First-principles data

We ran rev-vdW-DF2 on the band of the symmetric C-H stretch of CH3 bonded to Al (one mode per cell) at the reacting site after the step SiMe3* → SiMe2* + Me* (earlier: SiMe3(NMe2) dissociates at its bond to NMe2) on adsorbate-free Al(111) (1.1 nm² cell) (remark: not checked against measurements; the product may have lower forms) and found that its infrared intensity (per cell, field normal to the surface) is 6.7 km/mol. We ran HSE06 ΔSCF on r²SCAN geometries on the O_N-Be_Ga complex in gallium nitride GaN (charge 0, atom: Ga with 3 N at 1.92 to 1.94 Å and 1 O at 1.95 Å, 2.0 Å from the defect) (remark: such values missed their lab check, which had only other elements) and found that its core-level Ga 2p binding-energy shift (relative to the perfect crystal) is 0.38 eV. We ran PBEsol on HSE06 geometries on the Va_O-Ga_Ge complex in rutile GeO2 [#136] (charge 0, spin 1/2, about Cs symmetry, nucleus: O with 3 Ge at 1.87 to 1.93 Å, 1.93 Å from the atom with the most spin, mean of 2 alike) (remark: this charge is never the stable one) and found that its isotropic ¹⁷O hyperfine coupling a is -66.7 MHz, its axial ¹⁷O hyperfine coupling b (A∥ = a + 2b) is -7.20 MHz, its quadrupole coupling eQVzz/h of ¹⁷O is 7.71 MHz and its net spin on the atom (in its Voronoi cell) is 0.055 electrons. When the Va_C-Sn_C complex in cubic diamond (C) (net spin 1 μB at charge +1 and 2 μB at charge 0) is calculated with r²SCAN + one-dimensional multiphonon theory with HSE06 coupling (remark: from an extrapolated curve; other routes probably dominate; such values missed their lab check badly, and real capture can be far faster), the direct multiphonon capture cross-section at 300 K (hole capture at charge 0) is 1.2e-17 cm². We ran DFT-HSE06 on a vacant O site near the interface of amorphous Al2O3 on bixbyite-phase In2O3(001) (0.1 Å into the amorphous Al2O3 from interface 1) (remark: one site in one model; a metastable level; includes a wider rearrangement of the stack; this method missed its lab check) and found that its transition level above valence band of bixbyite In2O3 (+1/0) is 2.19 eV. We ran optB88-vdW//rev-vdW-DF2 on the surface reaction CH3CH(CH3)OH_ads → CH3CH(CH3)O_ads + H_ads on Ru(0001) with 4.9 × 10¹⁴ cm⁻² of preadsorbed C2H5 (1.02 nm² cell) (remark: the same calculation in rev-vdW-DF2 missed its lab check on clean surfaces' barriers; the layer has a lower arrangement that the search missed; the search may have missed a lower arrangement of the layer; any barrier to entering the layer is left out) and found that its energy of the transition state relative to the gas-phase reactant is -0.04 eV. When an In atom (bonded to 6 O at 2.12 to 2.24 Å) in amorphous In-Ga-Zn oxide (In:Ga:Zn = 1:3:2) (defect-free, quenched sample 6) is calculated with r²SCAN with semicore states (remark: such values missed their lab check, which had only other elements; a learned potential made the glass), the quadrupole coupling C_Q of ¹¹⁵In is 144 MHz. We ran RPBE//r²SCAN+rVV10 on the reaction O-H* + TiCl4 → O-TiCl3* + HCl (first ligand exchange) on (10-10) surface of AlN with one OH group on each outermost aluminum atom and one hydrogen atom on each outermost nitrogen atom (0.93 nm² cell) (remark: not checked against measurements; other bonds change too) and found that its reaction energy (from the separated reactants to the separated products) is 0.23 eV, its reaction energy (from the separated reactants to the adsorbed products, before desorption) is 0.30 eV and its desorption energy of the gaseous product is -0.07 eV. When (V_O + S) near the interface of β-Ga2O3(-201) with overlying amorphous Al2O3 (1.1 Å into the β-Ga2O3 from interface 1) is calculated with TASK (remark: one site in one model; a metastable level in HSE06; the same calculation in HSE06 missed its lab check), the transition level above valence band of β-Ga2O3 (+2/+1) is 0.50 eV and the transition level above valence band of β-Ga2O3 (+1/0) is 0.89 eV. We ran optB88-vdW on rev-vdW-DF2 geometries on an ordered monolayer of the phosphonic acid C11H25O4P (R-PO(OH)2 → RPO3H* + H*, R = 11-hydroxyundecyl, H* on a surface anion) on pristine (10-10) surface of wurtzite ZnO (2.98 molecules per nm², 1 per cell) (remark: this kind of calculation missed its lab check; such changes were mostly too negative) and found that its change in work function on coating (the step in the vacuum level, with no band bending) is -1.26 eV. We ran r²SCAN ΔSCF on an added O atom (bonded to 5 Ti at 2.10 to 2.22 Å; 2.3 Å into the electrode from the electrode's outer plane) at interstitial O (2.3 Å into the electrode from the electrode's outer plane) in a stack of amorphous ZrO2 layer between (001)-oriented TiN electrodes with an additional 5.2 oxygen atoms per square nanometre (remark: atoms' shifts narrowly missed their lab check; one small model of the interface; includes a wider rearrangement of the stack; atoms move off their sites) and found that its core-level O 1s binding energy (from the Fermi level, calibrated to one measured line) is 530.94 eV. We ran PBEsol molecular dynamics on one impact of a neutral 25 eV Kr atom on dimerized Si(100) (2×1) with a single Cl chemisorbed on every dimer atom (incident along the normal, aimed at a point 0.1 Å from the highest Si atom, on a line that passes 0.75 Å from Cl 1.9 Å above the top and 0.10 Å from Si at the top, slab at 0 K) (remark: not checked against measurements; one trajectory, not a mean) and found that its number of the slab's bonds left broken (between the atoms that remain, after relaxing) is 4 and its number of new bonds in the slab (between the atoms that remain, after relaxing) is 9.